When SnSSe in P2/m is calculated with PBE+D3(BJ), the lattice parameter a is 5.929 angstrom, the b lattice parameter is 3.757 angstrom, the length of lattice vector c is 6.490 angstrom, the density ρ is 5.277 g/cm3, the mean NN distance is 2.638 angstrom and the β angle of the conventional unit cell is 90.63 degrees.
We ran r2SCAN meta-GGA on InGa3As4 in Amm2 and found that its average electron effective mass is 0.03 m_e.
We ran PBEsol+D3 on Hg5Se4Te in I-4m2 and found that its mean atomic volume is 29.9 Å3/atom.
When P substituting for Se in a sheet of NbSe2 (under +0.5% of biaxial strain in its plane, 12.5% P) is calculated with DFT (PBEsol), the density of electronic states g(E) within roughly 0.4 eV on either side of the Fermi level is 0.485 states/eV per atom.
We ran DFT (PBE) on LiAg3Be4P4 in I4mm and found that its mean atomic volume is 14.3 Å3/atom.
When a (100)-oriented surface of rutile tin dioxide in P42/mnm (thickness t = 7.2 Å) is calculated with DFT (PBE), the mean NN distance is 2.047 angstrom, the film thickness measured between the outermost atomic centers is 6.968 angstrom and the minimum distance between any two atoms is 2.026 angstrom.
When substitutional Hf on the vanadium site in vanadium(III) fluoride in R-3c (25% Hf-doped) is calculated with DFT (PBEsol) (remark: doubtful), the density of electronic states g(E) within roughly 0.4 eV on either side of the Fermi level is 0.448 states/eV per atom and the spin polarisation of the electronic states near the Fermi level is 100 %.
We ran DFT-LDA on a neutral B interstitial in FeCoNi in Imm2 (27-atom cell) and found that its displacement d_max of the most displaced host atom is 0.157 angstrom.
We ran DFT (PBEsol) on CoAl4 in I4/m and found that its lattice parameter a is 6.074 angstrom, its length of lattice vector c is 3.777 angstrom, its density ρ is 3.977 g/cm3, its mean NN distance is 2.644 angstrom and its minimum distance between any two atoms is 2.635 angstrom.
When SrSbSe3 in R-3 is calculated with PBE+rVV10L (remark: doubtful: it includes the strain energy of another functional's geometry), the heat of formation is -0.77 eV/atom.
We ran DFT (PBE) on a (110)-oriented surface of CsCl-type RuTi (thickness t = 6.5 Å) and found that its surface energy per unit area is 2.56 J/m².
We ran DFT (PBE) on a (110)-oriented surface of BC8 silicon (slab thickness 9.4 Å, H-passivated) and found that its ionization potential (IP) is 4.53 eV.
When Cd6Hg2SeSTe6 in R3m is calculated with PBEsol+D3(BJ) (remark: doubtful: the gap is so narrow that the bands may be inverted), the average electron effective mass is 0.03 m_e.
We ran r2SCAN meta-GGA on a neutral native Bi interstitial in Li2NbBiO6 in R3 (supercell size: 40 atoms, reference: pure elements) (remark: doubtful: it includes the strain energy of another functional's geometry) and found that its formation enthalpy is -3.19 eV.
When substitutional Sn on the As site in gallium arsenide (sublattice concentration 1/16) is calculated with DFT-LDA (remark: doubtful: it includes the strain energy of another functional's geometry), the substitutional energy is 1.39 eV.
We ran DFT-LDA on the (111) surface of Mo in Im-3m (4.6 Å film) and found that its work function is 3.56 eV. Experimentally, the (111) surface of Mo (Im-3m) has a work function of 4.3 eV (single crystal, (111) face, thermionic emission).
When substitutional Ti on the vanadium site in sodium orthovanadate in I-42m (sublattice concentration 1/4) is calculated with r2SCAN+D3(BJ)-ATM, the substitutional energy is 1.72 eV.
We ran r2SCAN meta-GGA on the (11-20) surface of In2NP in R3m (5.7 Å film) and found that its calculated energy band gap is 0.64 eV.
When substitutional In on the Al site (next to 8 Al, 2 Nb and 2 Ta) in TaNbAl6 in C2/m (sublattice concentration 1/36) is calculated with DFT (PBEsol), the lattice parameter a is 9.375 angstrom, the b lattice parameter is 3.841 angstrom, the length of lattice vector c is 7.677 angstrom, the ⟨dNN⟩ (dopant site, 12-fold coordination) is 2.862 angstrom and the atomic volume change ΔΩ/Ω0 is 0.924 %.
We ran DFT (PBE) on a (11-20)-oriented surface of ZnSiSb2 in P3m1 (thickness t = 6.5 Å) and found that its mean NN distance is 2.573 angstrom, its film thickness measured between the outermost atomic centers is 4.882 angstrom and its minimum distance between any two atoms is 2.355 angstrom.
When Zr4PtPd3Si4 in Pm is calculated with DFT (PBE), the lattice parameter a is 6.658 angstrom, the b lattice parameter is 3.909 angstrom and the length of lattice vector c is 7.646 angstrom.
When the neutral Ge vacancy in beta-germanium nitride (cell size N_atoms = 28) is calculated with HSE06 hybrid DFT, the net spin magnetization integrated over the cell is 4 μ_B and the largest local spin magnetic moment μ_spin is 0.806 μ_B.
We ran DFT (PBEsol) on a (100)-oriented surface of boron thiophosphate in I-4 (thickness t = 13.2 Å) and found that its ionization potential (IP) is 5.60 eV.
We ran r2SCAN meta-GGA on Mg5CdSe4S2 in Cm and found that its density ρ is 3.348 g/cm3, its mean NN distance is 2.497 angstrom, its lattice parameter a is 7.223 angstrom, its b lattice parameter is 12.50 angstrom, its length of lattice vector c is 6.745 angstrom and its β angle of the conventional unit cell is 90.08 degrees.